Calculated properties

## N at the Σ5 (210)[001] symmetric tilt grain boundary of Cu (fcc), 1.17 solutes per nm² of boundary
RPBE results
remark: the same calculation in r2SCAN missed its lab check
strongest-binding-site segregation energy, relative to the most stable site in bulk Cu (negative if bound): -0.61 eV